Computed values

Formula	Space group	Functional	Remark	Result
orthorhombic CuSeS	#31	DFT (r2SCAN)	-	formation energy -0.1 eV/atom
monoclinic Tb<sub>4</sub>OsBr<sub>4</sub>	#15	hybrid DFT (HSE06)	4f levels left out	computed least direct gap 1.25 eV; computed band gap with spin-orbit coupling 1.08 eV; computed least direct gap with spin-orbit coupling 1.12 eV
monoclinic C<sub>11</sub>H<sub>14</sub>N<sub>2</sub>O<sub>4</sub>S	#4	r²SCAN+rVV10 shifted to the HSE06 gap	-	onset of direct absorption at 1 per μm 4.23 eV; computed onset above band gap 0.18 eV; onset of direct absorption at 10 per μm 4.27 eV; direct absorption at 589 nm 0.00 per μm; efficiency of an ideal solar cell 0.5 μm thick by direct absorption 0.0 %
Ba3CoScO6	R-3c	r²SCAN+U	-	electron density of states mass 14 m_e; effective density of conduction states at 300 K 1.3e+21 per cm³; distance to the next conduction band 0.00 eV; hole mass 7.6 m_e; hole density of states mass 7.3 m_e; effective density of valence states at 300 K 5e+20 per cm³